Computed values

formula & symmetry & functional & remark & E$_{mix}$ (ref. CdNSe$_3$ and CdNS$_3$, both R-3) [meV/atom] \\
\hline
Cd$_2$N$_2$Se$_3$S$_3$ & P1, no. 1 & HISS & doubtful: it includes the strain energy of another functional's geometry & -0.604 \\